the gas-phase ion-pair formation e⁻ + [CuI]2 → CuI⁺ + CuI⁻ + e⁻ | ωB97M-V//ωB97X-D3(BJ) (remark: not checked against measurements) | reaction threshold energy from thermochemistry at 0 K: 9.75 eV
gas-phase electron-impact dissociative ionization La(SH)2 + e⁻ → SH⁺ + La(SH) + 2e⁻ | r²SCAN-D4//ωB97X-D3(BJ) (remark: not checked against measurements) | reaction threshold energy from thermochemistry at 0 K: 14.13 eV
gas-phase dissociative ionization e⁻ + Hf(OiPr) → Hf⁺ + OiPr + 2 e⁻ | CCSD(T)//ωB97X-D3(BJ) (remark: not checked against measurements; an atom's spin-orbit lowering may be too small) | reaction threshold energy from thermochemistry at 0 K: 11.87 eV
the gas-phase dissociative electron attachment e⁻ + SiBrI → SiI + Br⁻ | B2GP-PLYP-D3(BJ)//ωB97X-D3(BJ) (remark: not checked against measurements) | reaction threshold energy from thermochemistry at 0 K: 0.34 eV
electron-attachment-induced SiH3O loss from gas-phase SiCl3(OSiH3) giving SiCl3⁻ | r²SCAN-D4//ωB97X-D3(BJ) (remark: not checked against measurements) | reaction threshold energy from thermochemistry at 0 K: 2.74 eV
AsH2⁻ formation by electron attachment to gas-phase AsH2Cl with loss of a neutral chlorine atom | ωB97M-V//ωB97X-D3(BJ) (remark: not checked against measurements) | reaction threshold energy from thermochemistry at 0 K: 1.94 eV
the gas-phase dissociative electron attachment e⁻ + ScCl2(SH) → ScCl(SH) + Cl⁻ | PBE0-D3(BJ)//ωB97X-D3(BJ) (remark: not checked against measurements) | reaction threshold energy from thermochemistry at 0 K: 1.63 eV
O2CH⁻ formation from gaseous In(O2CH)3 by electron-induced ion-pair dissociation, leaving In(O2CH)2⁺ | PBE0-D3(BJ)//ωB97X-D3(BJ) (remark: not checked against measurements) | reaction threshold energy from thermochemistry at 0 K: 8.07 eV
gas-phase ion-pair formation e⁻ + NMe3 → CH2NMe2⁺ + H⁻ + e⁻, parent molecule: trimethylamine | ωB97M-V//ωB97X-D3(BJ) (remark: not checked against measurements) | reaction threshold energy from thermochemistry at 0 K: 8.61 eV
the gas-phase dissociative ionization e⁻ + AlH3(C2H4) → AlH3 + C2H4⁺ + 2 e⁻ | B2GP-PLYP-D3(BJ)//ωB97X-D3(BJ) (remark: not checked against measurements) | reaction threshold energy from thermochemistry at 0 K: 10.68 eV
gas-phase electron-impact dissociative ionization e + SiCl2Br2 → SiCl2Br⁺ + Br + 2e | ωB97M-V//ωB97X-D3(BJ) (remark: not checked against measurements) | reaction threshold energy from thermochemistry at 0 K: 11.53 eV
the gas-phase ion-pair formation e⁻ + GeCl2I → GeCl2⁺ + I⁻ + e⁻ | CCSD(T)//ωB97X-D3(BJ) (remark: not checked against measurements) | reaction threshold energy from thermochemistry at 0 K: 7.93 eV
gas-phase dissociative electron attachment e⁻ + Ta(iPr)F4 → Ta(iPr)F3 + F⁻ | r²SCAN-D4//ωB97X-D3(BJ) (remark: not checked against measurements) | reaction threshold energy from thermochemistry at 0 K: 2.85 eV
gas-phase electron-impact dissociative ionization e + CF3CH2CH3 → CF3CH2CH2⁺ + H + 2e, parent molecule: 1,1,1-trifluoropropane | CCSD(T)//ωB97X-D3(BJ) | reaction threshold energy from thermochemistry at 0 K: 13.15 eV
the gas-phase dissociative electron attachment e⁻ + HfF(NH3) → HfF⁻ + NH3 | r²SCAN-D4//ωB97X-D3(BJ) (remark: not checked against measurements) | reaction threshold energy from thermochemistry at 0 K: 0.70 eV
I⁻ formation from gaseous InClI2 by electron-induced ion-pair dissociation, leaving InClI⁺ | B2GP-PLYP-D3(BJ)//ωB97X-D3(BJ) (remark: not checked against measurements) | reaction threshold energy from thermochemistry at 0 K: 7.38 eV
the gas-phase dissociative electron attachment e⁻ + GaMe2(AsH3) → GaMe(AsH3) + CH3⁻ | B2GP-PLYP-D3(BJ)//ωB97X-D3(BJ) (remark: not checked against measurements) | reaction threshold energy from thermochemistry at 0 K: 1.54 eV
gas-phase dissociative ionization e⁻ + AlH(OiPr) → Al(OiPr)⁺ + H + 2 e⁻ | ωB97M-V//ωB97X-D3(BJ) (remark: not checked against measurements) | reaction threshold energy from thermochemistry at 0 K: 9.95 eV
the gas-phase dissociative electron attachment e⁻ + SiBrI2 → SiBrI⁻ + I | r²SCAN-D4//ωB97X-D3(BJ) (remark: not checked against measurements) | reaction threshold energy from thermochemistry at 0 K: 0.01 eV
gas-phase dissociative ionization e⁻ + BH3(thf) → BH2(thf)⁺ + H + 2 e⁻, thf: tetrahydrofuran | r²SCAN-D4//ωB97X-D3(BJ) (remark: not checked against measurements) | reaction threshold energy from thermochemistry at 0 K: 8.95 eV
gas-phase dissociative electron attachment e⁻ + SiEtF3 → SiF3 + C2H5⁻ | CCSD(T)//ωB97X-D3(BJ) (remark: not checked against measurements) | reaction threshold energy from thermochemistry at 0 K: 4.42 eV
the gas-phase ion-pair formation e⁻ + Ta(NtBu)(NH2)2 → Ta(NtBu)(NH2)⁺ + NH2⁻ + e⁻ | B2GP-PLYP-D3(BJ)//ωB97X-D3(BJ) (remark: not checked against measurements) | reaction threshold energy from thermochemistry at 0 K: 10.04 eV
the gas-phase ion-pair formation e⁻ + TiOCl2 → TiOCl⁺ + Cl⁻ + e⁻ | PBE0-D3(BJ)//ωB97X-D3(BJ) (remark: not checked against measurements) | reaction threshold energy from thermochemistry at 0 K: 9.05 eV
the gas-phase dissociative ionization e⁻ + TaCl3(OtBu) → TaCl3⁺ + OtBu + 2 e⁻ | PBE0-D3(BJ)//ωB97X-D3(BJ) (remark: not checked against measurements) | reaction threshold energy from thermochemistry at 0 K: 12.17 eV
gas-phase dissociative ionization e⁻ + c-C4H7F → C4H7⁺ (SMILES [CH]1CCC1) + F + 2 e⁻, parent molecule: fluorocyclobutane | B2GP-PLYP-D3(BJ)//ωB97X-D3(BJ) (remark: this method's mean absolute error is over its lab check's limit) | reaction threshold energy from thermochemistry at 0 K: 11.77 eV
MoHCl3⁻ formation by electron attachment to gas-phase MoHCl4 with loss of a neutral chlorine atom | PBE0-D3(BJ)//ωB97X-D3(BJ) (remark: not checked against measurements) | reaction threshold energy from thermochemistry at 0 K: -0.07 eV
gas-phase ion-pair formation e⁻ + GeMe3(NEt2) → GeMe3⁻ + NEt2⁺ (rearranged) + e⁻ | B2GP-PLYP-D3(BJ)//ωB97X-D3(BJ) (remark: not checked against measurements) | reaction threshold energy from thermochemistry at 0 K: 7.15 eV
electron-impact ion-pair formation from gas-phase FeH(CO)2 producing FeH(CO)⁻ and CO⁺ | B2GP-PLYP-D3(BJ)//ωB97X-D3(BJ) (remark: not checked against measurements; a ground state's spin is unsure; spin-contaminated) | reaction threshold energy from thermochemistry at 0 K: 14.16 eV
dissociative (e, 2e) ionization of an isolated (AlF3)2 cluster into AlF3⁺ and AlF3 | ωB97M-V//ωB97X-D3(BJ) (remark: not checked against measurements; unsure, as CCSD(T) disagrees) | reaction threshold energy from thermochemistry at 0 K: 16.24 eV
the gas-phase dissociative ionization e⁻ + SeMe(iPr) → SeMe + iPr⁺ + 2 e⁻ | CCSD(T)//ωB97X-D3(BJ) (remark: not checked against measurements) | reaction threshold energy from thermochemistry at 0 K: 9.97 eV
gas-phase dissociative electron attachment e⁻ + GeMe3I → GeMe2I + CH3⁻ | r²SCAN-D4//ωB97X-D3(BJ) (remark: not checked against measurements) | reaction threshold energy from thermochemistry at 0 K: 3.18 eV
the gas-phase dissociative electron attachment e⁻ + Si(O)MeCl → SiMeCl + O⁻ | PBE0-D3(BJ)//ωB97X-D3(BJ) (remark: not checked against measurements) | reaction threshold energy from thermochemistry at 0 K: 4.65 eV